Relaxed structures from a DFT study of interstitial O near the interface of amorphous HfO2 on amorphous Al2O3

They can include metastable forms and reference structures, such as a clean host or a free molecule. Learned potentials proposed many of the starting structures, and made any amorphous part.

A periodic cell (Al52Hf40O159), relaxed in r2SCAN:
251
Lattice="11 0 0 0 11 0 0 0 23.3476" pbc="T T T"
Al 7.784 5.766 0.01
Al 3.318 7.177 0.017
O 0.75 4.541 0.14
Hf 0.053 6.582 0.213
Hf 1.18 9.512 0.336
Hf 4.681 2.318 0.425
O 2.401 0.186 0.531
O 9.667 3.11 0.508
O 3.756 5.463 0.522
O 7.138 7.287 0.655
Hf 8.168 1.861 0.807
Hf 4.514 10.015 0.963
O 10.071 8.261 1.121
Hf 8.087 8.982 1.059
O 1.736 7.612 1.18
O 4.425 7.823 1.338
O 8.595 0.005 1.482
O 7.48 4.984 1.598
O 0.963 1.953 1.661
Hf 5.364 5.827 1.844
O 6.32 9.849 1.763
O 5.057 3.76 1.948
O 4.407 1.144 1.986
O 10.202 5.696 2.029
Hf 0.057 3.791 2.124
O 0.861 9.853 2.357
O 7.06 1.77 2.619
O 3.421 9.922 2.638
Hf 2.304 0.697 2.722
O 1.659 4.413 2.99
Hf 2.898 7.98 3.066
Hf 10.665 8.274 3.127
O 8.433 9.021 3.159
Hf 8.425 5.279 3.349
O 3.92 6.27 3.348
Hf 7.352 10.877 3.361
O 9.535 3.49 3.519
O 6.593 6.448 3.505
Hf 5.26 2.592 3.629
O 1.187 7.138 3.728
O 3.446 1.783 4.087
O 9.414 6.966 4.208
O 7.062 3.958 4.334
O 1.212 0.805 4.409
O 8.952 0.544 4.457
O 4.48 4.194 4.559
Hf 2.579 5.102 4.569
O 6.289 9.706 4.667
Hf 7.475 7.959 4.779
Hf 8.37 2.482 5.01
O 3.194 8.482 4.96
O 10.741 9.091 4.978
O 6.434 1.517 5.113
Hf 10.715 0.045 5.456
O 1.831 3.449 5.479
Hf 5.747 5.522 5.518
O 7.766 6.017 5.712
O 5.712 7.512 5.821
Hf 2.588 1.552 6.011
Hf 4.628 9.219 6.014
O 4.151 0.189 6.053
O 10.066 5.068 6.109
O 1.367 5.989 6.086
Hf 10.564 7.128 6.085
O 10.294 2.038 6.186
O 8.454 8.659 6.323
O 3.854 5.588 6.609
O 4.247 2.713 6.796
O 1.413 10.941 6.783
O 8.104 3.131 6.868
Hf 0.623 4.022 6.981
Hf 5.621 1.196 7.147
O 0.937 8.129 7.317
O 6.285 4.947 7.426
Hf 8.415 5.078 7.449
O 9.891 10.56 7.366
O 7.671 0.77 7.507
Hf 2.543 6.85 7.726
O 5.846 10.083 7.725
O 1.678 2.386 7.783
O 3.729 8.572 7.839
O 9.591 6.92 7.859
Hf 7.919 9.783 7.852
Hf 9.377 1.734 8.054
Hf 4.63 4.145 8.208
Hf 0.631 9.871 8.293
O 10.04 3.763 8.374
O 1.627 5.072 8.398
O 3.912 0.734 8.652
O 5.874 2.531 8.742
O 7.262 8 8.969
O 0.096 0.79 9.211
O 3.981 5.904 9.201
Hf 4.37 9.866 9.373
O 8.357 5.404 9.522
Hf 2.176 1.504 9.554
O 2.164 10.183 9.701
O 8.694 10.175 9.721
O 3.328 3.346 9.795
O 1.885 7.116 9.873
Hf 9.325 7.306 9.888
O 6.148 8.345 9.903
O 10.915 8.693 9.913
O 8.978 2.129 10.019
Hf 2.114 5.131 10.345
O 5.84 0.025 10.467
Hf 9.508 4.051 10.474
Hf 5.197 2.182 10.609
O 0.635 3.713 10.639
O 5.58 4.362 10.679
Hf 4.874 6.682 10.845
O 3.867 8.539 10.93
O 10.409 6.017 11.004
Hf 10.196 0.577 11.08
O 3.587 1.212 11.159
Hf 1.557 8.718 11.218
Hf 7.329 9.884 11.223
O 1.218 1.347 11.454
O 8.404 8.028 11.501
O 3.335 5.889 11.929
O 8.333 0.37 12.049
O 8.336 4.184 12.122
O 6.387 6.333 12.111
Al 6.549 4.424 12.182
O 10.952 10.057 12.164
Al 0.716 2.955 12.272
O 10.159 2.077 12.518
O 5.967 2.571 12.47
Al 2.704 1.122 12.674
Al 10.767 6.204 12.749
O 1.219 7.293 12.693
Al 7.583 7.343 13.002
O 0.533 4.634 13.073
O 6.854 9.12 13.055
O 2.193 10.401 13.128
O 2.203 2.832 13.27
Al 8.552 1.298 13.532
O 9.121 6.289 13.527
O 4.245 0.688 13.621
Al 2.866 6.615 13.573
O 3.655 8.211 13.908
Al 0.413 10.514 13.912
Al 5.587 1.733 14.005
O 6.707 4.537 13.986
Al 8.473 4.519 14.081
Al 3.631 10.034 14.225
O 6.977 0.673 14.343
O 4.469 5.879 14.416
O 9.669 0.282 14.51
O 8.781 2.778 14.495
Al 1.553 4.085 14.617
Al 6.859 9.902 14.642
O 0.913 1.147 14.847
O 6.843 7.288 14.763
O 2.021 5.826 14.983
Al 4.996 7.565 14.965
O 0.359 9.18 14.958
Al 10.374 2.14 15.179
Al 5.441 4.633 15.168
O 5.234 9.551 15.28
O 5.237 2.812 15.419
O 10.932 3.851 15.417
O 8.222 9.308 15.638
O 8.51 5.156 15.845
O 3.133 10.824 15.753
O 2.451 3.185 15.916
Al 2.259 1.345 15.992
Al 8.213 7.479 15.954
O 9.946 7.122 16.284
Al 9.301 10.667 16.268
Al 10.272 5.234 16.473
Al 0.128 8.444 16.457
O 4.317 7.352 16.604
O 9.949 1.43 16.706
Al 2.344 6.287 16.748
O 5.888 4.958 16.894
Al 4.358 10.319 16.992
Al 5.564 2.378 17.172
O 1.674 7.906 17.179
O 0.791 5.537 17.32
O 7.275 2.919 17.425
Al 7.657 4.731 17.357
O 10.42 9.831 17.419
O 5.401 0.69 17.466
O 7.34 7.223 17.496
O 8.032 0.152 17.554
O 2.564 1.572 17.702
Al 8.605 1.813 17.687
Al 2.579 3.405 17.72
O 3.238 5.168 17.824
Al 5.583 7.633 17.787
O 9.658 4.463 18.019
O 5.507 9.34 17.998
O 2.97 10.104 18.185
O 4.456 3.177 18.409
Al 4.926 4.992 18.447
Al 6.785 10.43 18.586
Al 2.121 8.695 18.675
O 1.225 3.558 18.917
Al 0.238 5.052 18.999
O 7.635 5.217 19.091
Al 10.68 10.453 19.102
Al 2.7 0.545 19.224
O 5.263 6.614 19.159
O 9.17 2.186 19.264
Al 7.992 7.101 19.257
O 7.609 9.02 19.44
O 0.869 0.679 19.489
O 9.684 7.039 19.543
O 0.641 9.055 19.583
Al 8.851 3.979 19.667
O 1.121 6.321 19.931
O 3.034 7.991 19.975
O 6.705 0.539 20.088
Al 1.005 2.33 20.174
O 2.762 2.023 20.278
O 5.371 4.482 20.276
O 9.472 10.849 20.332
Al 3.984 3.251 20.376
Al 0.014 7.639 20.427
O 3.785 10.694 20.529
Al 8.267 1.368 20.571
O 10.341 4.33 20.57
Al 2.688 6.363 20.774
O 7.888 3.163 20.964
Al 5.724 6.158 20.968
O 7.222 7.103 20.954
O 2.983 4.577 21.103
Al 7.246 8.845 21.147
Al 5.284 0.372 21.247
Al 3.981 8.949 21.151
O 5.07 2.309 21.437
O 5.66 9.451 21.553
Al 6.383 3.565 21.671
O 4.321 7.013 21.718
O 0.471 2.436 21.888
Al 9.573 10.656 22.072
O 0.118 8.149 22.151
O 8.494 1.031 22.316
Al 10.38 3.9 22.344
O 6.396 5.183 22.42
O 1.94 6.378 22.423
O 8.408 9.35 22.4
O 9.437 5.582 22.731
O 3.122 8.996 22.797
Al 2.504 4.59 22.883
O 0.087 10.984 22.873
O 5.153 0.438 23.026
O 2.809 2.825 23.218
Al 1.33 1.57 23.264
O 6.618 2.767 23.316

A periodic cell (Al52Hf40O159, charge +1, net moment 1 μB), relaxed in HSE06:
251
Lattice="11 0 0 0 11 0 0 0 23.3476" pbc="T T T"
Al 3.307 7.157 0.004
O 0.754 4.516 0.143
Hf 0.055 6.552 0.222
Hf 4.694 2.31 0.433
Hf 1.189 9.494 0.353
O 2.41 0.17 0.539
O 9.674 3.078 0.503
O 3.754 5.453 0.523
O 7.15 7.274 0.595
Hf 8.176 1.841 0.799
Hf 4.533 9.983 0.93
Hf 8.105 8.937 1.076
O 1.756 7.594 1.155
O 10.102 8.247 1.155
O 4.429 7.816 1.311
O 8.592 10.978 1.47
O 7.472 4.999 1.577
O 0.985 1.934 1.676
Hf 5.357 5.816 1.829
O 6.329 9.812 1.776
O 5.071 3.765 1.949
O 4.417 1.179 2.011
O 10.205 5.679 2.029
Hf 0.072 3.773 2.127
O 0.932 9.796 2.388
O 3.477 9.944 2.608
Hf 2.348 0.709 2.742
O 7.101 1.766 2.651
O 1.639 4.386 3.03
Hf 2.936 8.011 3.03
Hf 10.718 8.224 3.156
O 8.445 9.003 3.156
Hf 8.415 5.26 3.321
Hf 7.381 10.863 3.327
O 3.947 6.295 3.35
O 9.523 3.483 3.5
O 6.597 6.489 3.473
Hf 5.261 2.634 3.654
O 1.272 7.098 3.689
O 3.454 1.811 4.132
O 9.43 6.943 4.216
O 7.056 3.959 4.295
O 1.229 0.852 4.419
O 8.95 0.52 4.471
O 4.432 4.213 4.591
Hf 2.518 5.222 4.581
Hf 7.463 7.941 4.722
O 6.4 9.761 4.757
O 3.212 8.594 4.905
Hf 8.357 2.465 4.967
O 10.766 9.094 4.971
O 6.412 1.571 5.16
Hf 10.752 0.068 5.447
Hf 5.614 5.594 5.521
O 1.855 3.555 5.576
O 7.704 6.017 5.671
O 5.754 7.609 5.843
Hf 4.615 9.287 6.018
O 4.149 0.27 6.1
Hf 2.598 1.655 6.059
O 9.993 5.068 6.124
O 1.219 6.083 6.07
O 10.254 2.046 6.162
Hf 10.4 7.179 6.172
O 8.576 8.51 6.298
O 3.732 5.949 6.382
O 1.408 0.02 6.793
O 8.08 3.112 6.846
O 4.286 2.801 7.002
Hf 0.6 4.121 7.032
Hf 5.619 1.243 7.184
Hf 8.315 5.028 7.314
O 6.179 4.964 7.36
O 0.779 8.199 7.38
O 9.885 10.612 7.391
O 7.697 0.804 7.542
Hf 2.463 6.97 7.63
Hf 7.889 9.829 7.586
O 5.854 10.102 7.69
O 1.565 2.417 7.835
O 3.639 8.702 7.819
O 9.473 6.744 8.023
Hf 9.408 1.775 8.059
Hf 0.677 10.001 8.344
O 9.992 3.818 8.444
O 1.559 5.275 8.373
Hf 4.852 4.033 8.58
O 3.894 0.788 8.694
O 5.99 2.401 8.915
O 4.135 5.915 9.31
O 0.005 0.796 9.364
O 8.372 9.307 9.393
Hf 4.297 9.907 9.407
O 7.916 4.96 9.493
Hf 2.242 1.657 9.61
O 7.556 6.22 9.591
O 3.194 3.506 9.669
O 2.155 10.341 9.751
O 2.081 7.28 9.878
Hf 9.494 7.536 9.918
O 8.89 2.119 10
O 5.823 8.47 10.022
O 10.989 8.805 9.953
Hf 2.229 5.254 10.277
O 5.836 10.962 10.441
O 0.798 3.837 10.585
Hf 9.634 3.938 10.586
O 5.584 4.007 10.834
Hf 5.58 1.923 10.87
Hf 4.65 7.093 10.88
O 10.31 6.018 10.974
Hf 7.224 9.646 11.115
O 3.652 8.872 11.186
Hf 10.219 0.789 11.305
O 3.711 1.521 11.262
Hf 1.564 8.879 11.359
O 1.297 1.451 11.576
O 8.454 7.987 11.58
O 8.259 0.275 11.792
O 8.254 4.388 12.043
O 3.24 5.986 11.985
O 6.228 6.469 12.033
O 10.197 2.665 12.103
Al 6.523 4.698 12.11
O 0.015 10.101 12.135
Al 0.902 3.17 12.232
Al 2.749 1.208 12.74
O 6.469 2.085 12.691
Al 10.703 6.244 12.731
O 1.086 7.405 12.761
Al 7.52 7.341 13.002
O 6.778 9.087 13.013
O 0.616 4.764 13.086
O 2.149 10.451 13.212
Al 8.128 1.325 13.337
O 2.245 2.911 13.371
O 9.057 6.305 13.557
Al 2.755 6.599 13.619
O 4.254 0.646 13.653
O 9.838 0.727 13.681
O 6.593 4.573 13.884
Al 0.35 10.662 13.894
Al 8.38 4.535 14.001
O 3.529 8.194 13.994
Al 5.628 1.553 14.193
O 8.648 2.799 14.284
Al 3.586 10.02 14.275
O 7.017 0.473 14.522
O 4.385 5.867 14.462
Al 1.511 4.086 14.686
O 6.762 7.3 14.748
Al 6.82 9.71 14.679
O 0.873 1.192 14.891
Al 10.227 2.102 14.921
Al 4.893 7.533 15.018
Al 5.382 4.611 15.143
O 1.955 5.832 15.056
O 10.825 9.624 15.22
O 10.826 3.803 15.342
O 5.166 9.492 15.299
O 5.219 2.801 15.394
O 8.222 9.176 15.615
O 8.426 5.188 15.806
O 3.074 10.816 15.782
Al 8.201 7.304 15.908
Al 2.197 1.347 16.044
O 2.396 3.196 15.99
O 9.971 7.071 16.209
O 9.642 1.2 16.323
Al 10.241 5.177 16.44
Al 9.322 10.404 16.357
Al 0.051 8.442 16.511
O 4.31 7.33 16.676
Al 2.276 6.252 16.803
O 5.85 4.886 16.882
Al 4.34 10.315 17.011
O 1.623 7.914 17.15
Al 5.509 2.399 17.164
O 5.311 0.726 17.342
Al 7.633 4.657 17.337
O 0.729 5.494 17.341
O 7.25 2.848 17.357
O 7.353 7.168 17.491
Al 8.508 1.646 17.565
O 10.348 9.689 17.635
O 8.014 10.968 17.61
O 2.496 1.552 17.748
Al 2.542 3.389 17.781
Al 5.61 7.623 17.812
O 9.596 4.382 17.945
O 3.194 5.173 17.889
O 5.519 9.339 18.021
O 2.955 10.072 18.201
O 4.412 3.17 18.413
Al 4.903 4.984 18.451
Al 2.115 8.656 18.683
Al 6.86 10.26 18.696
O 1.177 3.54 18.95
Al 0.165 5.036 19.023
O 9.124 2.056 19.132
O 7.62 5.126 19.071
Al 2.691 0.51 19.249
O 5.317 6.585 19.174
Al 10.7 10.38 19.233
Al 8.001 6.978 19.276
O 9.719 6.895 19.514
O 7.626 8.867 19.512
O 0.864 0.635 19.551
Al 8.824 3.843 19.587
O 0.681 8.99 19.672
O 1.119 6.259 19.947
O 3.061 7.925 19.943
O 6.706 0.433 20.097
Al 1.012 2.305 20.2
O 2.763 1.993 20.286
O 5.361 4.443 20.267
Al 3.984 3.219 20.383
Al 0.006 7.558 20.447
O 9.457 10.79 20.386
Al 8.269 1.284 20.531
O 10.276 4.228 20.542
O 3.794 10.648 20.531
Al 2.691 6.315 20.769
O 7.851 3.05 20.871
Al 5.721 6.097 20.98
O 7.261 6.987 21.006
O 2.99 4.54 21.114
Al 3.982 8.897 21.139
Al 7.243 8.727 21.221
Al 5.287 0.324 21.253
O 5.076 2.26 21.42
Al 6.394 3.5 21.642
O 5.66 9.385 21.574
O 4.321 6.974 21.712
O 0.487 2.414 21.908
Al 9.551 10.637 22.128
O 0.072 8.082 22.16
O 8.485 1.017 22.308
Al 10.379 3.869 22.342
O 6.388 5.107 22.413
O 1.939 6.347 22.415
O 8.403 9.316 22.428
O 9.448 5.537 22.723
O 3.115 8.973 22.777
Al 2.508 4.57 22.887
O 0.077 10.949 22.901
O 5.167 0.422 23.029
O 2.825 2.811 23.228
Al 1.349 1.561 23.285
O 6.63 2.733 23.304
Al 7.78 5.742 23.312

A periodic cell (Al52Hf40O159), relaxed in HSE06:
251
Lattice="11 0 0 0 11 0 0 0 23.3476" pbc="T T T"
Al 3.317 7.149 0.018
O 0.765 4.507 0.149
Hf 0.065 6.537 0.232
Hf 1.178 9.47 0.336
Hf 4.7 2.292 0.426
O 2.402 0.148 0.528
O 9.677 3.088 0.517
O 3.763 5.442 0.525
O 7.151 7.265 0.616
Hf 8.171 1.847 0.81
Hf 4.514 9.988 0.951
O 10.086 8.223 1.147
Hf 8.097 8.943 1.084
O 1.747 7.578 1.18
O 4.428 7.799 1.327
O 8.576 10.979 1.449
O 7.489 4.984 1.587
O 0.967 1.926 1.652
Hf 5.374 5.793 1.819
O 6.314 9.805 1.762
O 5.066 3.739 1.93
O 4.401 1.128 1.984
O 10.228 5.674 2.035
Hf 0.075 3.76 2.139
O 0.901 9.792 2.362
O 7.042 1.759 2.593
O 3.449 9.905 2.634
Hf 2.279 0.654 2.714
O 1.661 4.376 3.015
Hf 2.946 7.965 3.056
Hf 10.724 8.19 3.138
O 8.43 9.014 3.153
Hf 8.428 5.262 3.346
Hf 7.318 10.872 3.33
O 3.973 6.264 3.362
O 9.524 3.482 3.519
O 6.615 6.472 3.466
Hf 5.21 2.581 3.63
O 1.265 7.059 3.718
O 3.38 1.761 4.063
O 9.44 6.942 4.202
O 7.035 3.957 4.288
O 8.907 0.53 4.403
O 1.124 0.815 4.361
O 4.434 4.186 4.531
Hf 2.526 5.166 4.595
Hf 7.489 7.964 4.739
O 6.327 9.727 4.702
O 3.204 8.461 4.949
Hf 8.347 2.459 4.979
O 10.754 9.056 4.952
O 6.391 1.515 5.07
Hf 10.644 0.031 5.442
Hf 5.72 5.571 5.385
O 1.757 3.52 5.544
O 7.775 5.988 5.64
O 5.754 7.549 5.789
Hf 2.476 1.549 5.957
Hf 4.614 9.226 6.027
O 4.021 0.157 6.088
O 10.169 1.984 6.161
O 10.086 5.102 6.219
O 1.31 6.077 6.158
Hf 10.492 7.184 6.159
O 8.518 8.566 6.307
O 3.835 5.712 6.438
O 4.14 2.643 6.619
O 1.294 10.97 6.73
O 8.099 3.175 6.82
Hf 5.559 1.188 7.108
Hf 0.689 4.103 7.131
O 6.206 5.019 7.322
O 7.621 0.743 7.447
Hf 8.355 5.074 7.389
O 0.853 8.207 7.391
O 9.805 10.577 7.36
Hf 2.499 6.969 7.717
Hf 7.833 9.748 7.741
O 5.802 10.097 7.668
O 1.633 2.344 7.833
O 3.686 8.64 7.84
Hf 4.446 4.151 7.898
O 9.525 6.883 7.937
Hf 9.264 1.778 8.066
O 2.119 4.982 8.267
Hf 0.562 10.024 8.334
O 5.869 2.656 8.472
O 10.066 3.796 8.493
O 4.07 0.896 8.804
O 6.847 7.851 8.861
O 4.374 5.909 9.225
O 10.77 0.83 9.363
Hf 4.234 9.943 9.423
O 8.036 5.494 9.486
O 3.698 3.37 9.636
O 8.554 9.672 9.589
O 2.086 10.515 9.555
Hf 2.244 1.769 9.708
O 8.33 2.362 9.767
O 2.032 7.092 9.797
Hf 9.445 7.428 9.88
O 5.981 8.395 9.906
O 10.995 8.709 9.924
Hf 6.176 6.194 10.082
Hf 5.359 2.158 10.389
Hf 2.708 5.219 10.36
O 5.85 0.012 10.454
O 1.412 3.649 10.549
Hf 9.232 3.956 10.498
O 5.895 4.201 10.669
O 10.298 5.957 10.948
O 3.538 9.095 11.074
Hf 7.288 9.837 11.174
Hf 10.34 0.617 11.323
O 3.655 1.525 11.266
Hf 1.607 8.698 11.277
O 8.217 7.87 11.386
O 1.267 1.321 11.625
O 10.221 2.656 11.702
O 8.314 0.442 11.851
Al 0.896 3.155 12.147
O 6.333 6.237 12.085
O 8.238 4.31 12.186
O 3.18 5.659 12.161
O 0.077 9.971 12.196
Al 6.468 4.333 12.336
O 6.093 2.493 12.518
Al 10.746 6.171 12.676
O 1.145 7.322 12.716
Al 2.768 1.165 12.751
Al 7.504 7.284 12.972
O 6.934 9.113 13.036
O 0.489 4.638 13.113
Al 8.348 1.38 13.38
O 2.153 2.814 13.407
O 2.166 10.507 13.375
O 9.102 6.342 13.532
O 4.309 0.624 13.621
O 10.038 0.812 13.64
Al 2.878 6.557 13.63
Al 5.603 1.691 14.022
Al 8.456 4.59 14.05
O 3.581 8.199 14.019
Al 0.446 10.648 13.962
O 6.676 4.531 14.094
O 7.032 0.615 14.347
O 8.812 2.841 14.268
Al 3.652 10.036 14.299
O 4.445 5.864 14.533
Al 6.863 9.829 14.644
Al 1.535 4.067 14.665
O 6.807 7.285 14.744
Al 10.355 2.125 15.013
O 1.986 5.817 15.044
Al 4.96 7.548 15.018
O 0.897 1.146 15.097
Al 5.391 4.596 15.239
O 5.25 9.521 15.297
O 10.812 9.63 15.253
O 5.219 2.762 15.438
O 10.91 3.8 15.462
O 8.214 9.252 15.628
O 8.515 5.196 15.845
O 3.213 10.876 15.822
Al 8.222 7.362 15.902
O 2.475 3.219 15.995
Al 2.3 1.375 16.081
O 9.987 7.11 16.237
O 9.594 1.2 16.301
Al 9.351 10.407 16.406
Al 10.298 5.212 16.479
Al 0.085 8.455 16.535
O 4.33 7.35 16.676
Al 2.341 6.274 16.783
O 5.891 4.909 16.938
O 1.667 7.939 17.15
Al 4.391 10.328 17.06
Al 5.55 2.365 17.195
Al 7.67 4.686 17.35
O 7.284 2.868 17.368
O 0.785 5.548 17.368
O 5.429 0.688 17.512
O 7.378 7.189 17.489
Al 8.526 1.658 17.589
O 10.385 9.696 17.669
O 8.057 10.979 17.661
O 2.595 1.582 17.782
Al 2.598 3.419 17.781
Al 5.63 7.613 17.815
O 3.245 5.189 17.897
O 9.668 4.421 17.997
O 5.518 9.317 18.047
O 2.974 10.093 18.218
O 4.461 3.177 18.439
Al 4.945 4.986 18.489
Al 2.146 8.67 18.692
Al 6.819 10.321 18.686
O 1.232 3.552 18.952
Al 0.221 5.038 19.029
O 9.155 2.083 19.145
O 7.66 5.153 19.082
O 5.349 6.593 19.192
Al 2.716 0.525 19.27
Al 8.014 7.023 19.282
Al 10.727 10.392 19.26
O 0.884 0.663 19.536
O 9.721 6.972 19.547
O 7.61 8.907 19.504
Al 8.864 3.876 19.606
O 0.726 9.014 19.702
O 3.086 7.925 19.949
O 1.131 6.274 19.97
O 6.727 0.454 20.13
Al 1.031 2.323 20.204
O 2.776 1.997 20.325
O 5.382 4.456 20.294
Al 4.002 3.221 20.396
O 9.483 10.81 20.405
Al 8.292 1.304 20.54
Al 0.031 7.583 20.465
O 3.805 10.652 20.548
O 10.323 4.238 20.56
Al 2.709 6.32 20.782
O 7.879 3.078 20.881
Al 5.747 6.115 20.999
O 7.276 7.014 21.013
O 3.003 4.544 21.119
Al 7.255 8.755 21.211
Al 3.996 8.897 21.151
Al 5.302 0.324 21.265
O 5.094 2.265 21.427
O 5.668 9.388 21.578
Al 6.413 3.511 21.652
O 4.334 6.974 21.726
O 0.487 2.407 21.909
Al 9.547 10.652 22.147
O 0.109 8.095 22.182
O 8.495 1.039 22.313
Al 10.39 3.863 22.356
O 6.409 5.12 22.427
O 1.951 6.342 22.428
O 8.409 9.324 22.431
O 9.459 5.537 22.728
O 3.118 8.959 22.787
Al 2.517 4.559 22.893
O 0.082 10.95 22.901
O 5.17 0.409 23.032
O 2.829 2.798 23.224
Al 1.348 1.545 23.272
O 6.634 2.736 23.297
Al 7.799 5.743 23.335
